Calculated properties

Within r²SCAN+rVV10//rev-vdW-DF2, CoCl<sub>2</sub>(a) → CoCl(a) + Cl(a) on Si-terminated CoSi<sub>2</sub>(111) predosed to a coverage of 10.8 H atoms/nm² (A = 1.12 nm²) (remark: this method puts whole depositions too far uphill) is found to have a reaction energy (each species adsorbed separately) of -0.34 eV.

The etch step (*Ge)2(*GeI)GeI + H(g) → Ge-H-Ge, with the radical bridging the two atoms whose bond has parted (H• breaking the Ge-Ge back bond) on Ge(100) 2×1 with both atoms of every dimer bearing one I (cell area 1.28 nm²) was studied in HSE06-D3(BJ)//r²SCAN+rVV10 (remark: not checked against measurements; a structure isn't fully relaxed; its electronic state is in doubt), where its reaction energy (from the separated reactants to the product) equals -0.91 eV.

Within r²SCAN+rVV10//rev-vdW-DF2, the reaction CH3CH2CH2* → CH3CH2CH* + H* on Al-terminated Ni2Al3(10-11) (remark: not checked against measurements) is found to have a reaction energy (each species adsorbed separately) of 0.03 eV.

Within RPBE//rev-vdW-DF2, the surface reaction of adsorbed Si<sub>3</sub>H<sub>8</sub> with adsorbed F, giving adsorbed SiH<sub>3</sub>SiH<sub>2</sub>SiH<sub>2</sub> and HF, on Si-terminated tetragonal WSi<sub>2</sub>(112) carrying 14.5 pre-adsorbed F per nm² (A = 1.24 nm²) (remark: not checked against measurements; the surface itself rearranges; the layer rearranges into a lower form than its reference; the layer rearranges into a higher form than its reference, and a lower one may exist; the layer has a lower arrangement that the search missed; may include a further rebuilding of the surface) is found to have a reaction energy (each species adsorbed separately) of 0.15 eV.

Within r²SCAN+rVV10//rev-vdW-DF2, the reaction Si2H6* → 2 SiH3* on Si-terminated IrSi(011) (axes b < a < c) precovered with 2.5 CH2CHCH2 per nm² (A = 1.57 nm²) (remark: not checked against measurements; it may split as it lands) is found to have a reaction energy (each species adsorbed separately) of -3.40 eV.

Within rev-vdW-DF2, the reaction Ti(N(CH3)2)2Cl2* + SiCl3* → Ti(N(CH3)2)2Cl* + SiCl4* on Si/Ti-terminated C54-TiSi2(131) (axes a < b < c) (remark: this method puts whole depositions too far uphill) is found to have a reaction energy (each species adsorbed separately) of 1.63 eV.

The reaction O-H* + NbCl5 → O-NbCl4* + HCl (first ligand exchange) on hydroxylated monoclinic HfO<sub>2</sub>(-111), with 2.3 terminal OH and 2.3 bridging OH per nm² (simulation cell of area 1.31 nm²) was studied in HSE06-D3(BJ)//r²SCAN+rVV10 (remark: not checked against measurements; a surface atom is also pulled from its site; other bonds change too), where its reaction energy (from the separated reactants to the separated products) equals -1.89 eV and its desorption energy of the gaseous product equals 0.67 eV.

the reaction Hf(CH3NCH2)(N(CH3)2)3* → Hf(N(CH3)2)3* + CH3NCH2* on Si-terminated HfSi(210) (axes b < c < a) was studied in rev-vdW-DF2 (remark: this method puts whole depositions too far uphill), where its reaction energy (each species adsorbed separately) equals -0.08 eV.

Within rev-vdW-DF2, CF<sub>3</sub>C(O)CO(ads) → CC(CF<sub>3</sub>)O(ads) + O(ads) on the Ir(100) surface (remark: not checked against measurements) is found to have a reaction energy (each species adsorbed separately) of 0.01 eV.

The etch step (*N)2SiF2 + HCl(g) → (*N)SiClF2 + *NH (HCl breaking the Si-N back bond; once the site has reacted with 1 HF; the site also has a dative bond to *NH2) on β-Si3N4(0001) with 6.0 F and 6.0 NH per nm² (1.50 nm² cell) was studied in r²SCAN+rVV10 (remark: not checked against measurements; other bonds change too), where its reaction energy (from the separated reactants to the product) equals -1.03 eV and its reaction energy (from the separated reactants to the product, at the best site found) equals -1.12 eV.

Within r²SCAN+rVV10, the reaction In(CH3)2* + H* → InCH3* + CH4(g) (elimination from an adsorbed fragment; the group's CH3 leaves with the other site's H) at two bonded surface atoms (Ga-H and N-In(CH3)2) on otherwise clean GaN(10-10) (1.32 nm² cell) (remark: not checked against measurements; the surface rearranged as it relaxed) is found to have a reaction energy (to the separated products) of 0.56 eV, a reaction energy (to the adsorbed products, before desorption) of 0.27 eV and a desorption energy of the gaseous product of 0.29 eV.

the reaction SiCl2* → SiCl* + Cl* on Si-terminated Mo3Si(110) precovered with 14.8 F per nm² (1.35 nm² cell) was studied in RPBE//rev-vdW-DF2 (remark: not checked against measurements; the surface itself rearranges; the layer rearranges into a lower form than its reference; the layer rearranges into a higher form than its reference, and a lower one may exist; the layer has a lower arrangement that the search missed; may include a further rebuilding of the surface), where its reaction energy (each species adsorbed separately) equals 0.25 eV.

Within RPBE//r²SCAN+rVV10, the reaction Cu(acac)2 → Cu(acac)* + acac* (dissociative adsorption) on bare Al(111) surface (surface supercell of 1.10 nm²) (remark: not checked against measurements) is found to have a reaction energy (from the separated reactants to the product) of -1.50 eV and a reaction energy (from the separated reactants to the product, at the best site found) of -1.67 eV.

Within RPBE//rev-vdW-DF2, the reaction Ru(acac)* → Ru* + acac* on Al/Ru-terminated RuAl(110) (acac: acetylacetonate) (remark: this method puts whole depositions too far uphill) is found to have a reaction energy (each species adsorbed separately) of 0.09 eV.

The reaction In-O + HCl → In-Cl + H-O of one molecule with one In-O bond in a-InGaZnO<sub>4</sub> (typical In–O bond of 2.15 Å, with 5 O around the attacked In and 1 Ga, 1 Zn and 2 In on the leaving O, at angles of 105°, 106° and 120° to the bond) was studied in r²SCAN on r²SCAN+rVV10 geometries (remark: the same calculation in r2SCAN+rVV10 missed its lab check on reaction energies; a learned potential made the glass; other bonds change too; the search is unsure in glasses with a metal; the molecule falls apart with no barrier), where its reaction energy (from the free gas and the empty glass, negative if favourable) equals 1.31 eV.

*PF<sub>3</sub> → *PF<sub>2</sub> + *F on Mo<sub>5</sub>Si<sub>3</sub>(110) (Si-terminated) was studied in RPBE//rev-vdW-DF2 (remark: not checked against measurements), where its reaction energy (each species adsorbed separately) equals -1.06 eV.

Within r²SCAN+rVV10//rev-vdW-DF2, cyclo[C(CH<sub>2</sub>CH<sub>3</sub>)(SiCl<sub>2</sub>)CHCHCHCH](ads) → cyclo[C(CH<sub>2</sub>CH<sub>3</sub>)(SiCl)CHCHCHCH](ads) + Cl(ads) on Ni/Si-terminated NiSi(010), axes ordered b < a < c (remark: not checked against measurements) is found to have a reaction energy (each species adsorbed separately) of -0.30 eV.

Within rev-vdW-DF2, the reaction CF3C(O)CC(CF)O* → CC(O)CC(CF3)O* + F* on Al/Cu-terminated θ-CuAl2(101) (remark: not checked against measurements) is found to have a reaction energy (each species adsorbed separately) of -2.18 eV.

Within rev-vdW-DF2, the decomposition of *HCOOH to *HCO and *OH on CO-modified Mo(321) (CO coverage 9.0 nm⁻²) (A = 1.11 nm²) (remark: not checked against measurements; the surface itself rearranges; the layer rearranges into a higher form than its reference, and a lower one may exist; the layer has a lower arrangement that the search missed; the search may have missed a lower arrangement of the layer) is found to have a reaction energy (each species adsorbed separately) of -1.20 eV.

Within rev-vdW-DF2, the reaction CHCHCC* → CHCC* + CH* on Si/Ti-terminated Ti5Si3(0001) (remark: not checked against measurements; the program warned about an electronic state) is found to have a reaction energy (each species adsorbed separately) of -0.74 eV.

the reaction Rh(cod)(Cp)* → Rh(cod)* + (Cp)* on Rh(100) (cod: 1,5-cyclooctadiene) was studied in RPBE//rev-vdW-DF2 (remark: this method puts whole depositions too far uphill), where its reaction energy (each species adsorbed separately) equals -1.86 eV.

The ligand transfer F* + Al(CH3)3 → CH3* + AlF(CH3)2, which hands CH3 to a top Al atom (originally bonded to 3 O and 3 F; already with 1 CH3 in place of as many F) on fluorinated (0001)-oriented alpha-phase Al<sub>2</sub>O<sub>3</sub>, fluorine areal density 15.3×10¹⁴ cm⁻² (cell area 1.37 nm²) was studied in rev-vdW-DF2//r²SCAN+rVV10 (remark: not checked against measurements; a surface atom is also pulled from its site; other bonds change too), where its reaction energy (from the separated reactants to the adsorbed products, before desorption) equals 0.20 eV.

The reaction Si-O + HCl → Si-Cl + H-O of one molecule with one Si-O bond in amorphous SiOCN network in which 11% of the atoms are hydrogen (simulation cell Si<sub>40</sub>O<sub>40</sub>N<sub>18</sub>C<sub>10</sub>H<sub>14</sub>) (for cleavage of one typical 1.66 Å bond between the Si under attack (bound to 2 O, 1 N, 1 C) and the departing O (bound to 2 Si, bond angle 120°)) was studied in PBE0-D3(BJ) on r²SCAN+rVV10 geometries (remark: the same calculation in r2SCAN+rVV10 missed its lab check on reaction energies; the glass is a bond-switching model), where its reaction energy (from the free gas and the empty glass, negative if favourable) equals 1.96 eV.

Within RPBE//rev-vdW-DF2, the reaction Al(CH3)2(Cp)* → Al(CH3)2* + (Cp)* on Al/Cu-terminated η2-CuAl(001) (axes b < c < a) (remark: this method puts whole depositions too far uphill) is found to have a reaction energy (each species adsorbed separately) of -0.23 eV.